Calculated properties

| Formula | Symmetry | System | Functional | Result |
|---|---|---|---|---|
| GaZnBa₃ | Cmcm | - | r2SCAN+rVV10 | formation energy from the elements -0.26 eV atom⁻¹ |
| GaIn₂CsSb₂Te₂ | I-4m2 | (001)-oriented surface | r2SCAN+rVV10 | surface formation energy 0.34 J m⁻² |